Simulation summary

amorphous Al2Sn2O7/monolayer tungsten diselenide insulator-semiconductor interface / dielectric-dependent PBE0 (remark: a learned potential made the glass; this method failed its lab check) / calculated Eg (insulator): 4.338 eV
amorphous Zr0.8Ta0.2O2.1/monolayer tungsten diselenide insulator-semiconductor interface / dielectric-dependent PBE0 (remark: a learned potential made the glass; this method failed its lab check) / calculated Eg (insulator): 5.549 eV
amorphous Si0.7B0.3O1.35N0.34/gallium arsenide insulator-semiconductor interface / dielectric-dependent PBE0 (remark: a learned potential made the glass; this method failed its lab check) / calculated Eg (insulator): 7.843 eV
amorphous alumina/Si3Ge insulator-semiconductor interface / dielectric-dependent PBE0 (remark: a learned potential made the glass; this method failed its lab check) / calculated Eg (insulator): 7.250 eV
amorphous Ti0.8Ca0.2O1.8/silicon insulator-semiconductor interface / dielectric-dependent PBE0 (remark: a learned potential made the glass; this method failed its lab check) / calculated Eg (insulator): 4.924 eV
amorphous Hf0.7La0.3O1.59N0.18 on GaN / dielectric-dependent PBE0 (remark: a learned potential made the glass) / calculated Eg (insulator): 5.094 eV
amorphous Ta0.6Si0.4O1.4N0.6/4H-SiC insulator-semiconductor interface / dielectric-dependent PBE0 (remark: a learned potential made the glass) / calculated Eg (insulator): 4.491 eV
amorphous Al0.7Y0.3O1.5 on GaN / dielectric-dependent PBE0 (remark: a learned potential made the glass) / calculated Eg (insulator): 6.578 eV
amorphous Ca0.6Sr0.4O/gallium nitride insulator-semiconductor interface / dielectric-dependent PBE0 (remark: a learned potential made the glass) / calculated Eg (insulator): 4.547 eV
amorphous La0.7Zr0.3O1.65/Si3Ge insulator-semiconductor interface / dielectric-dependent PBE0 (remark: a learned potential made the glass; this method failed its lab check) / calculated Eg (insulator): 5.469 eV
amorphous Ge0.9Ti0.1O2 on GaN / dielectric-dependent PBE0 (remark: a learned potential made the glass) / calculated Eg (insulator): 6.745 eV
amorphous AlO1.09N0.27/gallium nitride insulator-semiconductor interface / dielectric-dependent PBE0 (remark: a learned potential made the glass) / calculated Eg (insulator): 5.925 eV
amorphous Al0.8Si0.2O0.36N0.83 on 4H-SiC / dielectric-dependent PBE0 (remark: a learned potential made the glass) / calculated Eg (insulator): 4.562 eV
amorphous Ti0.7Sm0.3O1.85/4H-SiC insulator-semiconductor interface / dielectric-dependent PBE0 (remark: a learned potential made the glass; 4f levels left out) / calculated Eg (insulator): 4.801 eV
amorphous Zr0.9Si0.1O2/Ga2AsP insulator-semiconductor interface / dielectric-dependent PBE0 (remark: a learned potential made the glass; this method failed its lab check) / calculated Eg (insulator): 5.698 eV
amorphous Dy2Mg2O5/gallium nitride insulator-semiconductor interface / dielectric-dependent PBE0 (remark: a learned potential made the glass; 4f levels left out) / calculated Eg (insulator): 5.586 eV